Simulation summary

gas-phase dissociative ionization e⁻ + pyrrolidine → C4H8N (SMILES [CH]1CCCN1) + H⁺ + 2 e⁻; B2GP-PLYP-D3(BJ)//ωB97X-D3(BJ) (remark: this method's mean absolute error is over its lab check's limit); thermochemical onset at 0 K: 17.29 eV
freestanding (101)-oriented tetragonal Hf0.5Zr0.5O2 (P42/nmc) thin film with a thickness of 6 cation layers, Miller indices referred to a 3.6 × 3.6 × 5.2 Å cell, alternating Hf and Zr planes, 2 H2O adsorbed per 45 Å² cell on each surface; LDA on r2SCAN+rVV10 geometries (remark: the same calculation in r2SCAN+rVV10 missed its lab check); surface energy γ (mean of both faces, relative to the crystal and free H2O at 0 K): 0.30 J/m²; integral adsorption energy per H2O, starting from the uncovered film (negative for exothermic uptake): -1.613 eV
amorphous In-Zn-O with In:Zn = 1:2, O atom (bonded to 3 In and 1 Zn; 3.27 Å from the defect) at an O vacancy (charge 0; the missing O was bonded to 1 In and 3 Zn; nearest metals In at 1.3 Å, Zn at 1.7 Å, Zn at 2.4 Å, Zn at 2.6 Å and Zn at 3.5 Å); HSE06 on r2SCAN geometries (remark: such values missed their lab check; a learned potential made the glass); ¹⁷O quadrupolar coupling constant C_Q: -1.44 MHz
CoSi2 (Fm-3m), free-standing 1.84 nm thick (111) film, 18-atomic-layer slab, Si-terminated on both sides, unrelaxed spacing of 0.77 Å to the subsurface Co layer, ordered N adlayer of 8.2 atoms/nm² on the top surface; PBEsol on rescaled r2SCAN geometries (remark: not checked against measurements); energy of adsorption per nitrogen atom from 1/2 N2, negative when bound, neglecting zero-point vibrations: 0.98 eV
first transition state in the aqueous oxidation of the Si-Si bond of Si(OH)2-Si on an edge of a ten-atom cage cut from silicon and capped with H, as on a (100) face (a cluster model of silicon) by H2O2, 3 further explicit waters, etchant at 1 mol/L, multistep oxidation; at this point: Si-O forms and H transfer; B3LYP-D4/C-PCM; Si-Si bond distance (bond to the leaving group): 2.375 angstrom; imaginary frequency (absolute value): 491 cm^-1; interatomic distance r(Si-O) for the developing bond: 2.012 angstrom; angle of the bond being formed to the leaving-group bond: 82 degrees
adsorbed N2 on Ru(0001); detailed balance with unit sticking on rev-vdW-DF2 (remark: this method missed its lab check on binding energies); log10 of the desorption rate constant in s⁻¹ at 200 °C: 8.0; log10 of the desorption rate constant in s⁻¹ at 300 °C: 9.3; log10 of the desorption rate constant in s⁻¹ at 400 °C: 10.1
indium-doped zinc blende Al0.75Sc0.25N, 4.17 at.% on the cation sublattice, σ = 0, single SQS configuration, Al34Sc12In2N48; r2SCAN meta-GGA (remark: not checked against measurements); total energy difference with respect to the wurtzite phase: 96.7 meV per formula unit
Si-O bond cleavage in SiF3-OB(OH)2 (a borosilicate glass cluster model) by F⁻ in aqueous solution, 3 additional explicit water molecules, 1 M etchant, associative mechanism; ωB97M-V/C-PCM//B3LYP-D4 (remark: this method missed its lab check); Gibbs free energy barrier at 25 °C (largest rise from the reactants or any preceding minimum): 43.0 kJ/mol; log10 k (Eyring, per bond, k in s⁻¹, 25 °C, 1 M etchant): 5.3
the aqueous cleavage of the Ge-O bond of Ge(OH)2F-OSiH3 (a cluster model of SiGe's oxide) by F⁻, 3 further explicit waters, etchant at 1 mol/L, associative path; LC-ωPBE-D3(BJ)/SMD//B3LYP-D4 (remark: this method missed its lab check; the change with temperature is unreliable); log10 k (Eyring, per bond, k in s⁻¹, 80 °C, 1 M etchant): 4.5
wurtzite-type AlN with boron substituted on 8.33% of the cation sites, (0001) film, +3% biaxial strain, one Al44B4N48 SQS; DFT-LDA (remark: the same calculation in r2SCAN+rVV10 missed its lab check); ε_∞ perpendicular to c: 4.63; ε_zz^∞ (z ∥ c): 4.77
C40 VSi2 (P6222), r2SCAN-optimized geometry; r2SCAN + Boltzmann transport with a constant relaxation time (remark: this method missed its lab check on Hall coefficients for a constant mean free path); low-field Hall coefficient R_0 for H ∥ a at T = 295 K: -3.40 ×10⁻¹⁰ m³/C; ordinary weak-field Hall coefficient at 295 K with the field along the c axis (negative for electron-like carriers): 1.53 ×10⁻¹⁰ m³/C; direction-averaged ordinary low-field Hall coefficient R_H at 295 K (negative for electrons): -1.75 ×10⁻¹⁰ m³/C
gaseous SiBrI2, name: bromodiiodosilyl radical; B2GP-PLYP-D3(BJ)//ωB97X-D3(BJ); adiabatic ionization energy: 7.29 eV
hexagonal GaN, complex of a N interstitial and substitutional B on the Ga site, charge 0, spin 1/2, about Cs symmetry, nucleus: Ga with 4 N at 1.94 to 1.97 Å, 4.28 Å from the atom with the most spin, mean of 2 alike; HSE06 hybrid DFT (remark: the isotropic part lacks core polarization); gallium-69 contact hyperfine constant: 13.5 MHz; anisotropic part (A∥ − a_iso)/2 of the ⁶⁹Ga hyperfine interaction: 1.49 MHz
Pca2_1 Hf0.5Zr0.5O2:(Al,Ce) with 6.25% Al and 3.12% Ce on the cation sublattice and 1.56% charge-compensating V_O on the O sublattice, cell and ions relaxed to zero stress, single Zr15Hf14Al2CeO63 SQS cell, single-domain state, 1 along the long axis, 3 along P measured from the fluorite phase; HSE06 hybrid DFT (remark: not checked against measurements); piezoelectric stress constant e33: -1.48 C/m²; piezoelectric stress constant e31: -1.69 C/m²; piezoelectric stress constant e32: -1.49 C/m²; piezoelectric stress constant e15: -0.23 C/m²; piezoelectric stress constant e24: 0.70 C/m²
Ni (Fm-3m), solute Cd on the (100) surface, unreconstructed vicinal (9 -1 1) surface, steps along [011], terrace width 11.0 Å, one Cd per 7.3 Å of step length, Cd adatom attached to the step; DFT (PBEsol); local magnetic moment on Cd: 0.0 Bohr magnetons
amorphous InGaZnO4 of low density (5.53 g/cm³), In atom (with a share of the trapped electrons; neighbours O at 2.14, 2.20, 2.20 and 2.47 Å; nearest metal Ga at 2.60 Å; 1.71 Å from the defect) at an O vacancy (charge 0; the missing O was bonded to 1 In and 2 Ga; nearest metals Ga at 1.5 Å, In at 1.7 Å, Ga at 2.5 Å, Zn at 3.3 Å and In at 3.4 Å); r2SCAN ΔSCF (remark: not checked against measurements; a learned potential made the glass); core-electron binding energy shift ΔCEBE of In 3d from the In mean in the defect-free film: -0.28 eV